Simulation summary

Calculations on Ti2W4Tc [I4/mmm] with PBEsol yield a computed bandgap energy of 0.00 eV.
With HSE06, we obtain for AgNbCl6 [#149] a computed bandgap energy of 2.21 eV.
Calculations on K2NbVO6 [Amm2] with r2SCAN yield a computed bandgap energy of 2.54 eV.
With HSE06, we obtain for YBi(AsO4)2 [#119] a computed bandgap energy of 4.81 eV.
Calculations on Li2PbO3 [C2/c] with HSE06 yield a computed bandgap energy of 2.40 eV.
Calculations on CsTaSe3 [Cmc21] with HSE06 yield a computed bandgap energy of 0.46 eV.
With HSE06+D3, we obtain for BaScO2F [#123] a computed bandgap energy of 4.92 eV.
Calculations on CuIn3I4 [#217] with HSE06 yield a computed bandgap energy of 1.38 eV.
Calculations on ThPtGe [#216] with HSE06 yield a computed bandgap energy of 0.87 eV.
Calculations on CaPb3F8 [#221] with DD-RSH-CAM with spin-orbit coupling yield a computed bandgap energy of 7.23 eV.
With r2SCAN, we obtain for MoRhSi [#62] a computed bandgap energy of 0.00 eV.
Calculations on LaAuAs2 [#11] with r2SCAN yield a computed bandgap energy of 0.00 eV.